Calculated properties

Task: estimate the HSE06 ΔSCF on r²SCAN+rVV10 geometries result for a C atom (in C5H9N2, which has no bond to the surface; bonded to 3 H and N; one of 2 alike) of reacted 1,3-dimethylimidazol-2-ylidene (turned into C5H9N2 (with H from the slab, with no bond to the surface)) on α-cristobalite SiO₂(101) slab with single (Q3) silanols at a coverage of 4.9 nm⁻² (adsorbed at a surface density of 0.61 × 10¹⁴ per cm²) (remark: its lab check passed, but had no case like this; other products may be lower).
Answer: core-level C 1s binding energy (from the vacuum level of the adsorbate-free surface, calibrated to one measured line) 292.50 eV